Computed values

HSE06 gives the (10-10) surface of Hf2N2S (P-3m1) (ending in half a plane of S over HfN, from the bulk band edges) an ionization potential of 6.17 eV.
r²SCAN gives the (0001) facet of magnesium hexafluorogermanate (MgGeF₆) (R3̄) (outermost layer half a layer of Mg, subsurface 3 F) a filled surface states above valence top of 1.23 eV and a tensile surface stress averaged over directions of 0.2 N/m.
HSE06 gives a Sᵢ center in YPSe₃S (P1̄) a transition level above valence band (+2/0) of 0.14 eV and a transition level below conduction band (+2/0) of 2.01 eV.
r²SCAN predicts that the Al_Si–Va_Si center in 3C-silicon carbide (F4̄3m) (remark: Al_Si–v_Si(-1) can rearrange into a lower defect; Al_Si–v_Si can rearrange into a lower defect; v_Si can rearrange into a lower defect) has a binding energy (positive if they attract) (Al_Si(-1) + v_Si(0) → Al_Si–v_Si(-1)) of -0.13 eV.
HSE06 gives the (100) facet of V₂ZnSrO₇ (P2₁/c) (outermost layer O, subsurface O and SrZnVO₂, from the bulk band edges) an electron affinity of 4.03 eV.
HSE06 predicts that the (210) facet of schafarzikite-type MnSb₂O₄ (outermost layer 2 O (out of SbO₂), subsurface Sb (out of SbO₂), Sb (out of SbO), O, O (out of SbO) and 2 Mn, from the bulk band edges) has an electron affinity of 3.55 eV.
r2SCAN with HSE06 band edges predicts that delafossite copper gallium oxide (R3̄m) has a p type limit above valence band of -0.71 eV and a n type limit below conduction band of 0.66 eV.
r2SCAN+rVV10 predicts that YSbSe₃ (P2₁/m) has a layer electron affinity of 4.72 eV, a layer thickness between outermost nuclei of 6.72 Å, a layer spacing in the crystal of 9.69 Å and a shortest contact between layers of 3.83 Å.
r2SCAN with HSE06 band edges predicts that a Hᵢ center in Ni₃Ta₂S₈ (Pbam) (at the defect's most favorable μ limit) (remark: further charges may be stable) has a formation energy with Fermi level at valence band top (charge +1) of 0.27 eV.
r2SCAN+U gives Sr3Mn2O7 (I4/mmm) a magnetic moment of 0.00 μB/atom.
r2SCAN+rVV10 gives ZnPdCaBa (R3m) a layer net moment of 0.56 μB per formula unit, a layer thickness between outermost nuclei of 3.88 Å, a layer strain when freed of 0.4 %, a layer spacing in the crystal of 7.70 Å and a shortest contact between layers of 4.50 Å.
r2SCAN+U gives the (101̄0) facet of majindeite (Mo₃Mg₂O₈) (outermost layer 2 O, subsurface Mg₂O₂, from the bulk band edges) an ionization potential of 6.41 eV.